First-principles data

compound	case	theory	remark	result
an N vacancy with added O near the interface of Al2SiO5 on GaN(0001)	1.5 Å into the GaN from interface 1, the Ga face, (0001), of GaN against Al2SiO5	HSE06	one site in one model; not checked against measurements	binding energy (positive if bound) relative to a free O atom (charge 0 before and after) 6.99 eV; binding energy (positive if bound) relative to a free O atom (charge -1 before and after) 6.29 eV; binding energy (positive if bound) relative to a free O atom (Fermi level at the CBM of GaN) 7.04 eV
an N vacancy with added O near the interface of SiO2 on GaN(1-100)	0.5 Å into the GaN from interface 1	HSE06	one site in one model; the defect moves or rebonds away from this site; includes a wider rearrangement of the stack; not checked against measurements	binding energy (positive if bound) relative to a free O atom (Fermi level at the VBM of GaN) 3.85 eV; binding energy (positive if bound) relative to a free O atom (Fermi level at mid-gap of GaN) 7.06 eV
vacancy on an As site with O incorporated, near the interface of Al2O3 on GaAs(001) with Ga termination	1.7 Å below interface 1 on the GaAs side, top Al2O3/cation-terminated GaAs(001) interface	r2SCAN	one site in one model; the defect moves or rebonds away from this site; includes a wider rearrangement of the stack; a lower state of another sort isn't counted; not checked against measurements	binding energy (positive if bound) relative to a free O atom (charge +1 before and after) 6.02 eV; binding energy (positive if bound) relative to a free O atom (Fermi level at the VBM of GaAs) 6.02 eV; binding energy (positive if bound) relative to a free O atom (Fermi level at mid-gap of GaAs) 6.02 eV
an N vacancy with added O near the interface of HfO2 on GaN(0001)	1.5 Å into the GaN from interface 1, the Ga face, (0001), of GaN against HfO2	HISS	one site in one model; not checked against measurements	binding energy (positive if bound) relative to a free O atom (charge 0 before and after) 7.56 eV
As dangling bond backed by one each of As, Ga and In, with an O atom added, near the interface of Al2O3 on As-terminated In0.5Ga0.5As(001)	top interface Al2O3/In0.5Ga0.5As(001) with As termination, no. 1, 0.9 Å on the In0.5Ga0.5As side	r2SCAN	one site in one model; the site was built around H, so may be tight; a lower structure may be missing; the passivant also bonds to other atoms; not checked against measurements	binding energy (positive if bound) relative to a free O atom (charge -1 before and after) 5.75 eV; binding energy (positive if bound) relative to a free O atom (Fermi level at the VBM of In0.5Ga0.5As) 5.75 eV; binding energy (positive if bound) relative to a free O atom (Fermi level at mid-gap of In0.5Ga0.5As) 5.75 eV; binding energy (positive if bound) relative to a free O atom (Fermi level at the CBM of In0.5Ga0.5As) 5.75 eV
N vacancy near the Si3N4-on-Si(001) interface after O addition to the defect	within non-crystalline Si3N4, 2.1 Å from interface no. 1	HISS	one site in one model; not checked against measurements	binding energy (positive if bound) relative to a free O atom (charge 0 before and after) 7.84 eV